Calculated properties

GGA-PBE run on RhSi (space group P21/c), (010) surface, 6.9 Å film finished: density of states within about 0.2 eV of the Fermi level = 0.318 states/eV per atom
r²SCAN run on (1 0 0)-oriented C54 titanium disilicide surface, 7.2 Å film finished: density of states within about 0.2 eV of the Fermi level = 0.572 states/eV per atom
PW91 run on CoNiAl2 (space group No. 123) finished: density of states within about 0.2 eV of the Fermi level = 0.476 states/eV per atom, mean Fermi velocity = 4.750 10⁵ m/s, spin polarisation near the Fermi level = 19.46 %, largest spin moment on one atom = 0.496 μB
vdW-DF2 run on CuCrBr4 (space group No. 10) finished: density of states within about 0.2 eV of the Fermi level = 0.608 states/eV per atom, spin polarisation near the Fermi level = 89.72 %, largest spin moment on one atom = 3.348 μB
r²SCAN run on (11-20)-oriented WTiC2 surface (space group No. 187), 5.4 Å film (remark: doubtful: the k-mesh, or the interpolation on it, may be too coarse) finished: density of states within about 0.2 eV of the Fermi level = 0.413 states/eV per atom
LDA run on (0 0 1)-oriented Li2MnCoAs2 surface (space group No. 115), 18.7 Å film (remark: doubtful) finished: density of states within about 0.2 eV of the Fermi level = 0.721 states/eV per atom, spin polarisation near the Fermi level = -42.31 %, largest spin moment on one atom = 1.817 μB
PW91 run on BaRh2AsP (space group I4mm), (100) surface, 4.0 Å film finished: density of states within about 0.2 eV of the Fermi level = 1.050 states/eV per atom
GGA-PBEsol run on (11-20)-oriented ordered TaAs0.5P0.5 surface (space group No. 187), 6.6 Å film (remark: doubtful) finished: density of states within about 0.2 eV of the Fermi level = 0.253 states/eV per atom
GGA-PBE run on (1 1 0)-oriented TiTaC2 surface (space group No. 123), 8.8 Å film finished: density of states within about 0.2 eV of the Fermi level = 0.251 states/eV per atom
GGA-PBEsol run on (11-20)-oriented WC-type molybdenum mononitride surface, 8.6 Å film finished: density of states within about 0.2 eV of the Fermi level = 0.635 states/eV per atom
GGA-PBE run on (1 1 1)-oriented VPt3 surface (space group No. 221), 8.9 Å film finished: density of states within about 0.2 eV of the Fermi level = 1.152 states/eV per atom, spin polarisation near the Fermi level = 59.20 %, largest spin moment on one atom = 1.115 μB
GGA-PBE run on (0001)-oriented hexagonal close-packed lanthanum surface, 9.1 Å film (remark: doubtful: the average over energy may be far from the value at the Fermi level itself, and can even change the other way) finished: density of states within about 0.2 eV of the Fermi level = 2.493 states/eV per atom
GGA-PBEsol run on (1 0 1)-oriented BaCr2As2 surface (space group No. 139), 3.8 Å film (remark: not the ground state) finished: density of states within about 0.2 eV of the Fermi level = 0.447 states/eV per atom, spin polarisation near the Fermi level = 40.74 %, largest spin moment on one atom = 3.211 μB
GGA-PBE run on Bi2Te3-type indium(III) telluride (space group No. 166), ultrathin sheet, 1 layer finished: density of states within about 0.2 eV of the Fermi level = 0.397 states/eV per atom
LDA run on (1 0 0)-oriented PdNi surface (space group No. 12), 8.5 Å film finished: density of states within about 0.2 eV of the Fermi level = 1.705 states/eV per atom, spin polarisation near the Fermi level = -77.42 %, largest spin moment on one atom = 0.836 μB
GGA-PBE run on (1 0 0)-oriented Pd3Ag surface (space group No. 139), 3.9 Å film finished: density of states within about 0.2 eV of the Fermi level = 1.376 states/eV per atom